DFT results

## ScFeRhIr [F4̄3m]
r²SCAN results
Drude plasma energy ħΩ_p: 3.70 eV
square root of the mean-square Fermi velocity: 4.64 ×10⁵ m/s
electrical resistivity times electron MFP: 20.7 ×10⁻¹⁶ Ω m²
current spin polarisation P: 49 %